| Compound | Space group | Method | Calculated direct gap Eg,dir [eV] |
|---|---|---|---|
| C10H12N2O8S2 | P-1 | HSE06+D3(BJ) | 5.159 |